| compound | symmetry | system | theory | result |
|---|---|---|---|---|
| Ni$_2$Ge | P6$_3$/mmc, #194 | Cr$_{\mathrm{Ge}}$, doped with 25% chromium | DFT-LDA | density of electronic states g(E) within roughly 0.4 eV on either side of the Fermi level 0.806 states/eV per atom; spin polarization near the Fermi level 17.25 %; net μ$_{spin}$ per cell 2.229 μB; maximum local spin moment 1.623 μB |
| ScPt5Si | P4/mmm | neutral Pt-on-Si antisite, 28-atom cell | TM | density of electronic states g(E) within roughly 0.4 eV on either side of the Fermi level 0.512 states/eV per atom |